DFT results

formula, symmetry, case, method, remark, result
W2Mo2S5Se3, -, "two-dimensional structure, +3.6% uniaxial strain in its plane, at right angles to a shortest lattice vector, other dimensions held", DFT (PBEsol), -, reciprocal of the direction-averaged inverse hole effective mass 2.692 m₀; total energy per atom referenced to zero strain 14.71 meV/atom; 2D uniaxial stress σ (positive in tension) 4.393 N/m
Ga4TeSe2S, "R3m, rhombohedral", "-2.25% uniaxial strain along [11-20], other dimensions held", PBE+D3(BJ), doubtful: the gap is so narrow that the bands may be inverted, reciprocal of the direction-averaged inverse hole effective mass 0.241 m₀